[r2SCAN] Ca2 O3 Pd1 (Immm, No. 71): calculated bandgap energy = 0.50 eV
[r2SCAN] Cu1 Ir1 Zn3 (C2/m, No. 12): formation enthalpy = -0.17 eV/atom
[r2SCAN] Cu4 Ga2 Y3 (C2/m, No. 12): PDOS(EF) of yttrium 4d orbitals per eV per atom of Y = 0.89, PDOS(EF) of copper 3d orbitals per eV per atom of Cu = 0.13, PDOS(EF) of gallium 4s orbitals per eV per atom of Ga = 0.029, PDOS(EF) of gallium 4p orbitals per eV per atom of Ga = 0.87
[r2SCAN+rVV10] C16H23N3O6 (P1, No. 1): hull distance = 189 meV atom⁻¹, cohesive energy per atom = 4.66 eV/atom, mass density = 1.46 g/cc
[r2SCAN+rVV10] Nb2 Se2 Ta1 Te4 (P3m1, No. 156): magnitude of ms(Ta) with SOC = 0.36 μB, magnitude of ms(Nb) with SOC = 0.53 μB
[r2SCAN+rVV10] C16H12CuN8 (C2/c, No. 15): formation enthalpy = 0.10 eV/atom
[r2SCAN+rVV10] Cl2 H2 Mg1 (C2/m, No. 12): EFG tensor eigenvalue Vzz for Mg = 0.24 ×10²¹ V/m², (Vxx − Vyy)/Vzz at the Mg site = 0.03, Mg quadrupolar coupling magnitude = 1.15 MHz, frequency of the uppermost Mg NQR line = 0.346 MHz, EFG tensor eigenvalue Vzz for H = 3.26 ×10²¹ V/m², (Vxx − Vyy)/Vzz at the H site = 0.00
[r2SCAN] La2 Pd2 Si3 (Cmcm, No. 63): Im ε_inter at ħω = 3 eV = 13, Im ε_inter at ħω = 5 eV = 8.9
[r2SCAN+rVV10] Al1 Ba1 Bi2 Li1 (I-4m2, No. 119): DOS-weighted average of E − E_VBM over occupied Bi 6p states = -2.40 eV
[r2SCAN+rVV10] Cl6 Li1 Pa1 (C2/m, No. 12): elastic tensor component C44 = 6.3 GPa, elastic tensor component C55 = 13.6 GPa, elastic tensor component C66 = 7.3 GPa, elastic tensor component C15 = 0.2 GPa, elastic tensor component C25 = -0.6 GPa, elastic tensor component C35 = 2.2 GPa
[r2SCAN] Ga1 Mg1 Sn2 (P4/mmm, No. 123): incompressibility = 51 GPa
[r2SCAN] Na4ScRh3O8 (R-3m): average Bader volume per Na atom = 7.5 Å3, average Bader volume per Sc atom = 8.2 Å3, average Bader volume per Rh atom = 12.3 Å3, average Bader volume per O atom = 12.4 Å3